Calculated properties

PBEsol gives ordered Mg1.5Zn0.5GeO4 [R-3m] a density of 4.772 g/cm³, a mean distance to the nearest neighbour of 1.878 Å, a lattice constant a of 5.891 Å, a lattice constant c of 14.29 Å and a mean distance from the Ge site to its 4 nearest neighbours of 1.801 Å. r2SCAN predicts that Pd2PSb2Cl [P21] has a density of 6.970 g/cm³, a mean distance to the nearest neighbour of 2.527 Å, a lattice constant a of 6.324 Å, a lattice constant b of 6.263 Å, a lattice constant c of 6.341 Å and a β of the conventional cell of 97.28 °. PBEsol predicts that the lithium calcium tantalum oxide Li2CaTa2O7 [I4/mmm] has a density of 6.266 g/cm³, a mean distance to the nearest neighbour of 2.025 Å, a lattice constant a of 3.923 Å, a lattice constant c of 18.18 Å and a mean distance from the Ca site to its 12 nearest neighbours of 2.710 Å. LDA predicts that NbPtSi2 [P4/mmm] has a density of 10.06 g/cm³, a mean distance to the nearest neighbour of 2.646 Å, a lattice constant a of 4.201 Å, a lattice constant c of 3.218 Å and a mean distance from the Nb site to its 12 nearest neighbours of 2.754 Å. PBEsol gives Pb3C2Ge [Imm2] a density of 8.995 g/cm³, a mean distance to the nearest neighbour of 2.369 Å, a lattice constant a of 3.860 Å, a lattice constant b of 11.96 Å, a lattice constant c of 5.747 Å and a mean distance from the Pb site to its first shell of neighbours of 2.321 Å. PBE gives the copper scandium aluminum oxide Cu3Sc2AlO6 [C2/m] a density of 4.607 g/cm³, a mean distance to the nearest neighbour of 1.909 Å, a lattice constant a of 5.423 Å, a lattice constant b of 9.400 Å, a lattice constant c of 5.990 Å and a β of the conventional cell of 107.7 °. PBEsol gives zinc-blende GeC [F-43m] (-0.75% biaxial strain in the (110) plane) a density of 5.988 g/cm³, a mean distance to the nearest neighbour of 1.964 Å, a shortest distance from Ge to its first shell of neighbours of 1.964 Å, a longest distance from Ge to its first shell of neighbours of 1.972 Å and a strain normal to the (110) plane of 0.268 %. PBEsol gives vacancy-ordered double perovskite Cs2SnBr6 [Fm-3m] a density of 4.547 g/cm³, a mean distance to the nearest neighbour of 2.890 Å, a lattice constant a of 10.81 Å and a mean distance from the Br site to its first shell of neighbours of 2.624 Å. Experimentally, it has a = 10.77 Å (K2PtCl6 type). PBE gives Al2CoNi intermetallic [P4/mmm] a density of 5.962 g/cm³, a mean distance to the nearest neighbour of 2.488 Å, a lattice constant a of 2.898 Å and a mean distance from the Al site to its 14 nearest neighbours of 2.660 Å. PBE gives Hg2TeS [R-3m] a density of 9.211 g/cm³, a mean distance to the nearest neighbour of 2.887 Å, a lattice constant a of 4.115 Å, a lattice constant c of 20.69 Å and a mean distance from the Hg site to its 6 nearest neighbours of 2.939 Å. PBEsol predicts that Mg3SSeTe [P3m1] has a density of 3.186 g/cm³, a mean distance to the nearest neighbour of 2.545 Å, a lattice constant a of 4.236 Å, a lattice constant c of 10.45 Å and a mean distance from the Mg site to its 4 nearest neighbours of 2.605 Å. PBE+D3(BJ) gives WZrSe4 [P-6m2] a density of 7.439 g/cm³, a mean distance to the nearest neighbour of 2.615 Å, a lattice constant a of 3.460 Å, a lattice constant c of 12.73 Å and a mean distance from the Zr site to its 6 nearest neighbours of 2.656 Å. PBE gives the titanium molybdenum nitride Ti3MoN2 [C222] a density of 5.895 g/cm³, a mean distance to the nearest neighbour of 2.046 Å, a lattice constant a of 5.974 Å, a lattice constant b of 8.678 Å and a lattice constant c of 5.816 Å. PBE predicts that the scandium aluminum antimonide ScAlSb2 [P3m1] has a density of 3.940 g/cm³, a mean distance to the nearest neighbour of 2.739 Å, a lattice constant a of 4.489 Å, a lattice constant c of 7.618 Å and a mean distance from the Sb site to its 4 nearest neighbours of 2.787 Å. PBEsol predicts that C15 ZrZn2 [Fd-3m] (-1% uniaxial strain along [001]) has a density of 7.720 g/cm³, a mean distance to the nearest neighbour of 2.703 Å, a shortest distance from Zr to its first shell of neighbours of 2.989 Å and a longest distance from Zr to its first shell of neighbours of 3.142 Å. In experiments on unstrained ZrZn2 (cubic, Fd-3m), the density is 7.16 g/cm³. PBEsol gives CaAl2Pb2 [P-3m1] a density of 6.302 g/cm³, a mean distance to the nearest neighbour of 2.883 Å, a lattice constant a of 4.529 Å, a lattice constant c of 7.543 Å and a mean distance from the Pb site to its 4 nearest neighbours of 2.822 Å.